Compound, Symmetry, Case, Method, Remark, Isotropic ²⁹Si hyperfine coupling a [MHz], Axial ²⁹Si hyperfine coupling b (A∥ = a + 2b) [MHz]
diamond cubic elemental silicon, "Fd-3m, no. 227", "defect pair of an arsenic substitutional and a vacancy, charge 0, spin 1/2, about Cs symmetry, nucleus: Si with 3 Si at 2.34 Å, with the most spin", HSE06, the isotropic part lacks core polarization, -314, -57.2
4H-carborundum, -, "defect pair of a germanium substitutional on silicon and a carbon monovacancy, 4H polytype, charge -1, spin 1/2, on the hexagonal site of C and the hexagonal site of Si, about C1 symmetry, nucleus: Si with 3 C at 1.91 to 2.02 Å and 1 Si at 2.56 Å, 2.96 Å from the atom with the most spin", HSE06, the isotropic part lacks core polarization, 13.9, -2.04
β-trisilicon tetranitride, "P6_3/m, no. 176", "defect pair of a carbon substitutional on nitrogen and a carbon substitutional on nitrogen, charge -1, spin 1/2, on the N site with 3 Si at a mean 1.73 Å and the N site with 3 Si at a mean 1.73 Å, about C3h symmetry, nucleus: Si with 4 N at 1.73 Å, 3.88 Å from the atom with the most spin, mean of 3 alike", r2SCAN on HSE06 geometries, this charge is never the stable one; the isotropic part lacks core polarization, 0.97, 0.17
alpha-quartz silicon(IV) oxide, -, "defect pair of a hydrogen interstitial defect and an oxygen interstitial, charge 0, spin 1/2, about C1 symmetry, nucleus: Si with 4 O at 1.60 to 1.61 Å, 2.9 Å from the atom with the most spin", PBEsol on HSE06 geometries, the isotropic part lacks core polarization, 2.77, -0.52